With rev-vdW-DF2//r2SCAN+rVV10, we obtain for the ligand transfer F* + Sn(acac)2 → acac* + SnF(acac), which hands acac to a top Ga atom (originally bonded to 5 F) on amorphous GaF3 (1.39 nm² cell) (remark: r2SCAN+rVV10 missed its lab check on barriers; a lower path may exist; one site of one small amorphous model) a ΔE‡ relative to the adsorbed state of 0.65 eV, an ETS relative to the separated reactants of -0.86 eV and a reverse activation energy from the adsorbed products of 1.07 eV.

Calculations on CH3OH(ads) → CH3O(ads) + H(ads) on Me-amd-precovered (2.5 nm⁻²) Ir(111) (1.61 nm² cell, Me-amd: N,N'-dimethylacetamidinate) with harmonic transition-state theory on optB88-vdW//rev-vdW-DF2 (remark: the same calculation in rev-vdW-DF2 missed its lab check on clean surfaces' barriers; any barrier to entering the layer is left out) yield a log10 of the reactive uptake coefficient at 300 °C, excluding site blocking by the layer of -2.4.

Calculations on a free-standing HfO2 slab (parent phase: monoclinic P21/c, orientation: (-111), cation layers: 6) (2×1 surface cell, unpassivated surfaces, 2 La_Hf and 1 V_O per 87 Å² supercell, dopants in the first (outermost) cation layer) with r2SCAN on r2SCAN+rVV10 geometries (remark: the same calculation in r2SCAN+rVV10 missed its lab check) yield a ΔE_seg referenced to the film's central layers (negative if exothermic) of -1.955 eV per La.

Calculations on an O atom (bonded to 3 Zn; 3.10 Å from the defect) at an O vacancy with one H 3.4 Å away (charge -1; as H on metal; the missing O was bonded to 4 Zn; the metals nearest to the vacant site are In at 1.8 Å, Zn at 1.9 Å, Zn at 1.9 Å, Zn at 2.7 Å and Zn at 3.1 Å) in amorphous In-Zn oxide (In:Zn = 1:3) with HSE06 on r2SCAN geometries (remark: such values missed their lab check; a learned potential made the glass; it may ionize in a larger cell; metals trap two of the electrons, and in HSE06 such forms are almost never as stable as charge +1) yield a ¹⁷O NMR quadrupolar coupling parameter C_Q of 3.68 MHz.

Calculations on an O atom (bonded to 4 Ga; 2.99 Å from the defect) at interstitial H (charge +1; as a hydroxyl; nearest metals Ga at 2.3 Å, Ga at 2.6 Å, Ga at 2.7 Å, Ga at 2.7 Å and Ga at 2.9 Å) in amorphous Ga2O3 (a-Ga2O3) with LAK on r2SCAN geometries (remark: such values missed their lab check; a learned potential made the glass) yield a ¹⁷O NMR quadrupolar coupling parameter C_Q of -2.30 MHz.

Calculations on an individual Pd adatom at the Pt(111) B-step with triangular microfacets with r2SCAN+rVV10 (remark: this method missed its lab check on metal adatoms; the slab's magnetism may be an artefact) yield an adsorption energy at the base of the step, with respect to an isolated atom (negative means binding) of -4.316 eV.

With r2SCAN with HSE06 band edges + a hydrogenic model with r2SCAN's band mass, we obtain for a Ga atom occupying a Zn lattice site in ordered Mg0.5Zn0.5O (space group Pmc21) (ordered phase of the alloy, optimal growth conditions for incorporation, chemical potentials of -0.48 eV (Ga) and 0 eV (Zn) relative to their elemental references) (remark: the host itself is unstable; the chemical potentials are unsure; not checked against measurements) a defect formation energy at the valence band maximum (q = 0) of 0.66 eV.

Calculations on V_O with added N near the a-HfO2/a-In2O3 interface (d_int = 1.0 Å (in a-HfO2, from interface #1)) with HISS (remark: one site in one model; shallow levels aren't counted; the defect moves or rebonds away from this site; includes a wider rearrangement of the stack; a more oxidized form may be more stable) yield an energetically favored charge state with the Fermi level at the top of the valence band of amorphous In2O3 of 5 e.

With r2SCAN ΔSCF, we obtain for an O atom (of a hydroxyl; neighbours Ga at 1.89 Å (which has 5 O), In at 2.27 Å (5 O); H at 0.973 Å; 0.97 Å from the defect) at interstitial H (charge -1; as a hydroxyl; nearest metals Ga at 2.4 Å, Ga at 2.5 Å, In at 2.6 Å, In at 2.7 Å and Zn at 3.2 Å) in amorphous In-Ga-Zn oxide (In:Ga:Zn = 3:1:2) (remark: a learned potential made the glass; it may ionize in a larger cell; metals trap two of the electrons, and in HSE06 such forms are almost never as stable as charge +1; without the cell's charged background, about 0.2 eV higher per unit of positive charge) a XPS chemical shift ΔEb of the O 1s level relative to its mean in the defect-free film of 1.46 eV.

With PBEsol on HSE06 geometries, we obtain for Sc on Hf's site next to a vacancy of O in HfZrO4 (space group Pc) (polar orthorhombic phase, Hf and Zr in alternate (001) planes, charge 0, spin 1/2, on the O site with 2 Hf and 1 Zr at a mean 2.11 Å, about C1 symmetry, nucleus: O with 1 Hf at 2.03 Å, 1 Zr at 2.13 Å and 1 Sc at 2.14 Å, 3.15 Å from the atom with the most spin) an isotropic hyperfine interaction with the oxygen-17 nucleus of -9.23 MHz, an electron–nuclear dipolar coupling constant T for ¹⁷O (A∥ = A_iso + 2T) of -2.40 MHz, a CQ(¹⁷O) of 0.66 MHz and a spin-up minus spin-down electron count in the atom's Voronoi cell of 0.038 electrons.

With r2SCAN, we obtain for an O atom (bonded to 3 Ga; to 2 Ga without the defect; 2.85 Å from the defect) at interstitial H (charge -1; as a hydroxyl; nearest metals Ga at 2.4 Å, Ga at 2.6 Å, Ga at 2.7 Å, Zn at 3.0 Å and Ga at 3.2 Å) in amorphous Ga-Zn-O with Ga:Zn = 5:1 (remark: not checked against measurements; a learned potential made the glass; metals trap two of the electrons; without the cell's charged background, about 0.2 eV higher per unit of positive charge; with the core hole its sign may differ) an O 1s binding energy shift in the initial-state approximation, relative to the O mean in the pristine film of -0.35 eV and an initial-state ΔBE(O 1s) vs. the same atom without the defect of 0.10 eV.

With r2SCAN on rescaled PBEsol geometries, we obtain for a free-standing 0.4 nm thick (111) film of Ni (space group Fm-3m) (2 atomic layers) a largest local magnetic moment on any atom of 0.84 μ_B and a net magnetic moment per 2-atom cell (sum of atomic moments) of 1.68 μ_B.

Calculations on OH adsorbed on hydroxylated monoclinic ZrO2(001), with 7.5 bridging OH per nm² (molecular adsorption, coverage 0.93 nm⁻²) with ωB97M-V//r2SCAN+rVV10 (remark: not checked against measurements) yield an adsorption energy (negative if bound) of -1.12 eV.

Calculations on an interstitial I atom in W (space group Pm-3n) (p(I2) = 1 bar, compound formation neglected) with r2SCAN (remark: not checked against measurements; the small cell strains the interstitial, raising its energy) yield a log10 of the equilibrium concentration of dissolved I in atoms per host atom at 100 °C of -168.7, a log10 of the equilibrium concentration of dissolved I in atoms per host atom at 400 °C of -95.7 and a log10 of the equilibrium concentration of dissolved I in atoms per host atom at 800 °C of -61.8.

With PBEsol, we obtain for the band of the O-H stretch of weakly hydrogen-bonded OH bonded to Si and Zn (one mode per cell) at the reacting site before the step Zn-O-H* + Hf(NMe2)4 → Zn-O-Hf(NMe2)3* + HNMe2 (earlier: ZnMe2 binds at O-H and loses Me as CH4, then H2O replaces the grafted group's Me with OH, releasing CH4) on alpha-cristobalite SiO2 (101) surface carrying 4.9 × 10¹⁴ single silanols/cm² (1.6 nm² supercell) an average length of the bonds undergoing the stretching vibration of 0.985 Å.

With PBEsol, we obtain for the step running along the [0001] direction on the (10-10) facet of Co (space group P63/mmc) (1 ML high, unreconstructed) (remark: the same calculation in r2SCAN+rVV10 missed its lab check) a step energy ratio β/β_[-12-10] (per unit length) of 1.22 and an isolated-step energy per unit length (extrapolated from terrace widths of 3.7 to 13.5 Å) of 160.1 meV/Å.

With DD-PBE0 on HSE06 geometries, we obtain for an O atom occupying a P lattice site adjacent to a Si atom occupying an In lattice site in zinc-blende InP (charge +1, spin 1/2, about Cs symmetry, nucleus: In with 1 O at 2.27 Å and 3 P at 2.55 to 2.65 Å, 4.02 Å from the atom with the most spin) (remark: this charge is never the stable one; the isotropic part lacks core polarization) a Fermi contact hyperfine parameter a of ¹¹⁵In of 156 MHz and a b(¹¹⁵In) (A∥ = a + 2b) of 12.1 MHz.

Calculations on the reaction Ni(CO)4 → Ni(CO)3* + CO* (dissociative adsorption) on unpassivated Al(111) surface (surface cell area 1.10 nm²) with r2SCAN+rVV10 (remark: the saddle may be that of another motion) yield a ΔE_ZPE of the barrier from an intermediate of -0.02 eV and a zero-point correction to ETS, with the separated reactants as the zero of energy of -0.05 eV.

With DD-PBE0 on HSE06 geometries, we obtain for an Au atom occupying a Ga lattice site in GaInO4Zn (space group P2/m) (Ga and Zn ordered in rows, charge -1, spin 1/2, about Cs symmetry, nucleus: Au with 5 O at 2.07 to 2.35 Å, part of the defect and with the most spin) (remark: transition-metal guests' couplings missed their lab check; the orbital term is left out, and may be large) a ¹⁹⁷Au isotropic hyperfine coupling constant of -15.2 MHz and a ¹⁹⁷Au anisotropic hyperfine coupling b (A∥ = a + 2b) of 24.2 MHz.

Calculations on the reaction C(CH3)3* → H* + CH2C(CH3)2(g) (β-hydride elimination; the group's β H atom goes to a surface Ga atom that is two bonds from its site) at the two atoms of one dimer (Ga-C(CH3)3 and bare As) on otherwise clean GaAs(001) surface in its c(4×4)α reconstruction (dimer in the middle position of its block, in-plane cell area 1.28 nm²) with rev-vdW-DF2//r2SCAN+rVV10 (remark: not checked against measurements) yield an overall reaction energy, products separated of 1.61 eV, a ΔE_rxn (adsorbed products, before desorption) of 0.74 eV and an energy cost of desorbing the gaseous product from the surface of 0.87 eV.

Calculations on an O atom (in C3H7AlO; bonded to C and Al) of the adsorbed product of the step O-H* + O-AlMe(OiPr)* → (O)2Al(OiPr)* + CH4 (earlier: AlMe2(OiPr) monomer binds at O-H and loses Me as CH4) on amorphous Ta2O5 bearing 4.7 OH groups per square nanometer (surface coverage 0.79 nm⁻²) with r2SCAN ΔSCF on r2SCAN+rVV10 geometries (remark: its lab check passed, but had no case like this; one small patch, and a learned potential made the glass; the surface is metastable, as it has a lower form; the product may have lower forms) yield an O 1s core-level binding energy (CLBE, from the surface's pre-adsorption vacuum level, aligned to one measured peak) of 536.10 eV, a ΔEB(O 1s) relative to the substrate line of 0.87 eV, an initial-state contribution to the O 1s core-level shift relative to the substrate peak of -0.67 eV and an O 1s final-state shift vs. the substrate line of 1.54 eV.

With PBEsol, we obtain for C at the coincidence-site interface joining Ru(0001) to TiN(001) (1 solute per 1.01 nm², 16:11 surface unit cell match, twist angle 4.3°, TiN strain 3.1% and -0.2%) (remark: not checked against measurements; an idealized interface, with no sites tried inside the TiN) a segregation energy at the most stable site, relative to an interstitial site in bulk Ru (negative = favorable segregation) of -1.09 eV.

Calculations on gaseous Ir(C2H4) (name: (ethylene)iridium) with binary-encounter-Bethe (BEB) theory on G0W0 levels//ωB97X-D3(BJ) (remark: not checked against measurements) yield a total electron ionization cross section at 8 eV of 0.126 Å², a total electron ionization cross section at 10 eV of 1.26 Å², a total electron ionization cross section at 12 eV of 2.68 Å², a total electron ionization cross section at 15 eV of 4.81 Å², a total electron ionization cross section at 20 eV of 7.96 Å² and a total electron ionization cross section at 30 eV of 11.9 Å².

Calculations on a F atom occupying an O lattice site adjacent to a Zn atom occupying an Al lattice site in alpha-Al2O3 (space group R-3c) (charge -1, spin 1/2, about C1 symmetry, nucleus: Al with 5 O at 1.83 to 2.00 Å, 3.27 Å from the atom with the most spin) with r2SCAN on HSE06 geometries (remark: this charge is never the stable one) yield a spin-up minus spin-down electron count in the atom's Voronoi cell of 0.176 electrons.

With HSE06+D3(BJ)//r2SCAN+rVV10, we obtain for an adsorbed iron cluster of 2 atoms on clean GaN(10-10) (lowest-energy geometry found, no chemical reaction with the support) (remark: the same calculation in r2SCAN+rVV10 missed its lab check; the intact adatom is only metastable) a binding energy per atom relative to isolated adatoms (positive = bound) of -0.15 eV and an E_(N−1) + E1 − EN (adsorbed clusters and isolated adatom) of -0.29 eV.

Calculations on silicon-doped Hf0.25Zr0.75O2, monoclinic P21/c polymorph, 6.25% cation-site doping (relaxed lattice parameters and positions (zero stress), one Zr23Hf7Si2O64 SQS, no configurational averaging) with r2SCAN+rVV10 (remark: not checked against measurements) yield a mean high-frequency relative permittivity of 4.68.

Calculations on the reaction Zr(CH3)2Cp2* → Zr(cyclo[CCHCHCHCH])(CH3)2(Cp)* + H* on Al-terminated D023-ZrAl3(110) with rev-vdW-DF2 yield a TS C···H distance (bond cleavage) of 1.42 Å, an absolute value of the transition-state imaginary frequency, frozen slab of 961 1/cm, a total net Bader charge of the adsorbed species in the TS geometry of -1.19 e and a zero-point vibrational energy correction to the forward reaction barrier of -0.19 eV.

With r2SCAN + defect scattering theory, we obtain for an interstitial O atom adjacent to the Al vacancy in Al5Mo (space group R-3c) (vacancy on the 12c Al site, in a hole beside the vacant site) (remark: not checked against measurements) an average residual resistivity per at.% over crystal directions, dilute limit of 27.5 μΩ cm per at.%, an a-axis residual resistivity per atomic percent in the dilute limit of 30.7 μΩ cm per at.% and a specific residual resistivity along the c axis (dilute limit) of 21.3 μΩ cm per at.%.

Calculations on an Ir atom dissolved interstitially in amorphous Sc2O3 (q = 0 e, averaged over the simulation cells) with r2SCAN (remark: not checked against measurements; a learned potential made the glass) yield an energy barrier to migrate 10 Å from the most stable site of 2.14 eV.

Calculations on the reaction Rh(acac)(cod)* → Rh(cod)* + acac* on Rh(211) precovered with 11.2 B per nm² (1.78 nm² cell, acac: acetylacetonate, cod: 1,5-cyclooctadiene) with harmonic transition-state theory on optB88-vdW//rev-vdW-DF2 (remark: the same calculation in rev-vdW-DF2 missed its lab check on clean surfaces' barriers; may be too fast, as any rise to the separated fragments isn't counted) yield a log10 of the reaction probability per gas-surface collision at 300 °C of 0.0.

Calculations on an In atom (bonded to 5 O; 3.52 Å from the defect) at an O vacancy (charge +2; the missing O was bonded to 2 In and 1 Ga; nearest metals Ga at 2.1 Å, In at 2.2 Å, In at 2.3 Å, In at 3.1 Å and Zn at 3.4 Å) in a-InGaZnO (In:Ga:Zn = 3:1:1) with HSE06 on r2SCAN geometries (remark: such values missed their lab check, which had only other elements; a learned potential made the glass) yield a ¹¹⁵In C_Q of -256 MHz.

Calculations on the splitting of SiCl3N(CH3)2* into N(CH3)2* and SiCl3* on the (010) face of NiSi terminated by nickel and silicon (b the shortest axis, c the longest) with harmonic transition-state theory on rev-vdW-DF2 (remark: this method missed its lab check on barriers; a lower path, on which other bonds change too, may exist; only an estimate, as no saddle converged) yield a log₁₀ of the forward rate constant kf (s⁻¹) at 200 °C of 8.2, a log₁₀ of the forward rate constant kf (s⁻¹) at 300 °C of 8.7, a log₁₀ of the forward rate constant kf (s⁻¹) at 400 °C of 9.1, a log₁₀(k_−1/s⁻¹), reverse step, per site with θ = 1 for each reacting adsorbate, T = 300 °C of 0.3 and a log10 of the reaction probability per gas-surface collision at 300 °C of -3.2.